First-principles data

* Al2NP [R3m]: PBE+D3(BJ) (remark: without LO-TO splitting) top zone-centre optical mode 649 1/cm
* Zr3RuN4 [P-6m2]: PET-OMAD-S (machine-learned potential) enthalpy of formation -1.15 eV/atom